Simulation summary

C1 Si1 Ta2 (No. 59), at 12 GPa; WC; average DOS within approximately ±0.2 eV of the Fermi level: 0.520 states/eV per atom
HfTaSi4 (F222); PBEsol; enthalpy of formation: -0.59 eV per atom
YTlOSe (Pmm2), +1.6% biaxial strain in the (010) plane, other dimensions held; PBEsol (remark: doubtful); mh* (harmonic average over directions): 0.579 m0
W2SSeTe2 (P3m1), -1.5% biaxial strain in the (0001) plane; rev-vdW-DF2 (remark: without LO-TO splitting); ω_max(Γ): 389 cm-1
S3 Se1 Ti2, freestanding sheet; rSCAN (remark: doubtful); average DOS within approximately ±0.2 eV of the Fermi level: 0.129 states/eV per atom
Al1 Ga2 In2 P5 (No. 160), ε_biax = -1.2% in the (0001) plane; PBEsol; theoretical direct band gap: 0.814 eV
L12 PtCu3; PET-OMat-S (machine-learned potential); bulk modulus K: 174 GPa
1T-NbSe2 (No. 164), ε_biax = -3% in the (0001) plane; optB88-vdW (remark: without LO-TO splitting); ω_max(Γ): 312 cm-1